| formula | space group | system | method | theoretical E<sub>g</sub> (direct) [eV] |
|---|---|---|---|---|
| rhombohedral TlCsO<sub>2</sub> | R-3m | - | MVS | 2.152 |
| triclinic CdLiBO<sub>3</sub>(0 0 1) surface | P-1 | film thickness 5.5 Å | PBEsol | 3.384 |
| tetragonal PtTiSr<sub>2</sub>O<sub>6</sub> | I4/m | - | HSE06 | 2.655 |
| ilmenite-type ZnSiO<sub>3</sub>(11-20) surface | R-3 | film thickness 4.8 Å | HSE06 | 4.561 |